First-principles data

At the r²SCAN level, the recoil ejection of N from the surface of molybdenum (110) (clean starting surface, added nitrogen coverage 14.3 nm⁻²) (kick along the outward normal to the N atom, which has 2 N-Mo bonds to the surface and is outermost, 0.84 nm² cell at 0 K) shows a mean N-Mo bond length between it and the substrate before the kick of 1.88 angstrom, a Bader charge on the kicked N atom before the kick of -1.03 e and a mean Bader charge on the bonded Mo neighbors before the kick of 1.38 e.